Simulation summary

r2SCAN0 run on K3YF6 [P21/c] finished: calculated band gap = 9.98 eV